Computed values

| Formula | Symmetry | Method | Remark | Result |
|---|---|---|---|---|
| Sc1 Y2 | P6̄2m | r²SCAN | - | largest spin moment within a sphere 0.63 μB |
| MgHfZn6 | Amm2 | r²SCAN | - | energy of formation -0.15 eV/atom |
| LiNbBr6 | R-3 | r²SCAN+rVV10 | - | mean Bader charge (Li) 0.91 e; mean Bader charge (Nb) 2.17 e; mean Bader charge (Br) -0.51 e |
| Ge4 Ir1 Pt3 Sc2 | P4̄m2 | r²SCAN | metallic, and in good metals electrons carry most of the heat | bulk over shear modulus 3.79; longitudinal sound speed 4.39 km/s; transverse sound speed 1.94 km/s; mean sound speed 2.19 km/s; Debye temperature 252 K; minimum lattice thermal conductivity 0.69 W/(m K) |